First-principles data

We ran DFT (r2SCAN) on the (100) surface of Mg4Rh3Cu (space group I4/mmm) (8.7 Å film) and found that its vacuum work function is 4.12 eV.
When a film with its surfaces parallel to the (100) planes of Au$_{2}$Cu$_{8}$Si (ca. 13 Å thick, in the ordered crystal's own setting, outermost Au sites occupied by Pt) is calculated with hybrid DFT (HSE06), the vacuum work function is 4.72 eV.
We ran OFR2 on the (010) facet of Rh$_{2}$CuAl$_{8}$ (space group C2/m) (d$_{slab}$ = 20.4 Å) and found that its vacuum work function is 4.35 eV.
We ran DFT (r2SCAN) on the (101) surface of Ti4NbGe3 (space group I4/mcm) (9.0 Å film) and found that its vacuum work function is 3.82 eV.
We ran DFT (PBEsol) on the (100) facet of Ag$_{4}$Cu (space group P4/nmm) (d$_{slab}$ = 8.6 Å) and found that its vacuum work function is 4.40 eV.
We ran hybrid DFT (HSE06) on the (100) facet of PdAgF$_{4}$ (space group C2/m) (d$_{slab}$ = 7.1 Å) (remark: doubtful) and found that its vacuum work function is 7.07 eV.
When the (100) facet of Y$_{3}$ZnN (space group Cmcm) (d$_{slab}$ = 7.0 Å) is calculated with hybrid DFT (HSE06), the vacuum work function is 2.46 eV.
When the (110) facet of Y$_{2}$IrNi (space group Fm$\bar{3}$m) (d$_{slab}$ = 7.1 Å) is calculated with hybrid DFT (HSE06), the vacuum work function is 3.37 eV.
We ran SOGGA on the (11$\bar{2}$0) facet of La$_{3}$GeS$_{2}$ (space group P$\bar{3}$m1) (d$_{slab}$ = 10.6 Å) and found that its vacuum work function is 2.86 eV.
We ran HISS on a film with its surfaces parallel to the (110) planes of HfTiMnRh (thickness of about 9 Å, with substitution of the outermost Mn by Cu) and found that its vacuum work function is 4.21 eV.
We ran SCAN+rVV10 on the (11$\bar{2}$0) facet of AgSn$_{2}$Sb (space group R$\bar{3}$m) (d$_{slab}$ = 8.4 Å) and found that its vacuum work function is 4.39 eV.
When a film with its surfaces parallel to the (11$\bar{2}$0) planes of Ba$_{2}$AuCu (thickness of about 9 Å, with substitution of the outermost Au by Pt) is calculated with DFT (r2SCAN), the vacuum work function is 2.53 eV.
When the (110) facet of Ti$_{8}$C$_{3}$N$_{2}$ (space group C2/m) (d$_{slab}$ = 10.2 Å) is calculated with hybrid DFT (HSE06), the vacuum work function is 3.20 eV.
When the (001) facet of PtAu$_{4}$Ag$_{4}$ (space group I4/mmm) (d$_{slab}$ = 4.1 Å) is calculated with DFT (r2SCAN) (remark: doubtful), the vacuum work function is 4.90 eV.
When the (100) facet of Rh$_{2}$Pt (space group Pnma) (d$_{slab}$ = 10.8 Å) is calculated with AM05, the vacuum work function is 4.49 eV.
When the (010) facet of Ti$_{7}$Rh (space group Immm) (d$_{slab}$ = 11.2 Å) is calculated with r2SCAN+D3(BJ)+SOC, the vacuum work function is 4.41 eV.
We ran hybrid DFT (HSE06) on the (110) facet of HfZrMoZn (space group F$\bar{4}$3m) (d$_{slab}$ = 4.7 Å) and found that its vacuum work function is 4.08 eV.
When the (010) facet of Pd$_{5}$Zn$_{6}$ (space group C2/m) (d$_{slab}$ = 12.8 Å) is calculated with hybrid DFT (HSE06), the vacuum work function is 4.41 eV.
When the (001) facet of Ti$_{5}$VGa$_{6}$ (space group Immm) (d$_{slab}$ = 11.7 Å) is calculated with hybrid DFT (HSE06), the vacuum work function is 4.11 eV.
We ran DFT (r2SCAN) on the (11$\bar{2}$0) facet of Cr$_{4}$AlGeC$_{2}$ (space group P$\bar{6}$m2) (d$_{slab}$ = 5.7 Å) and found that its vacuum work function is 4.24 eV.
When the (110) facet of Ti$_{2}$WNi (space group P4/mmm) (d$_{slab}$ = 6.6 Å) is calculated with r2SCAN+rVV10, the vacuum work function is 4.57 eV.
When the (001) facet of CuTiGe (space group I4/mmm) (d$_{slab}$ = 13.0 Å) is calculated with hybrid DFT (HSE06), the vacuum work function is 3.56 eV.
We ran DFT (LDA) on the (010) surface of AgCuNiSn (space group P21/m) (8.6 Å film) and found that its vacuum work function is 4.74 eV.
We ran hybrid DFT (HSE06) on the (110) facet of Sc$_{4}$AgZn$_{5}$ (space group P4/mmm) (d$_{slab}$ = 6.9 Å) and found that its vacuum work function is 3.96 eV.
When the (110) facet of TiIr$_{2}$In (space group P4/mmm) (d$_{slab}$ = 4.2 Å) is calculated with hybrid DFT (HSE06), the vacuum work function is 4.57 eV.
We ran DFT (r2SCAN) on the (100) surface of Ba2CuO3 (space group Immm) (5.6 Å film) and found that its vacuum work function is 2.88 eV.
We ran MVS on the (010) facet of TaV$_{2}$N (space group C2/m) (d$_{slab}$ = 8.7 Å) and found that its vacuum work function is 4.48 eV.
When the (101) facet of Y$_{5}$Ru$_{4}$Ga (space group P4/mmm) (d$_{slab}$ = 13.3 Å) is calculated with DFT (PBEsol), the vacuum work function is 3.59 eV.
We ran r2SCAN+D3(BJ) on the (11$\bar{2}$0) facet of Zr$_{4}$GeC$_{2}$S (space group P$\bar{6}$m2) (d$_{slab}$ = 6.7 Å) and found that its vacuum work function is 3.09 eV.
We ran hybrid DFT (HSE06) on the (0001) facet of Bi$_{3}$Se$_{3}$O (space group P6$_{3}$/m) (d$_{slab}$ = 9.0 Å) and found that its vacuum work function is 4.14 eV.
We ran vdW-DF-C09 on the (110) facet of RhPt$_{5}$Pd$_{4}$ (space group P4/mmm) (d$_{slab}$ = 5.8 Å) and found that its vacuum work function is 5.41 eV.
We ran hybrid DFT (HSE06) on the (110) facet of Pt$_{4}$Pd$_{5}$Zn (space group Pmmm) (d$_{slab}$ = 4.5 Å) and found that its vacuum work function is 5.36 eV.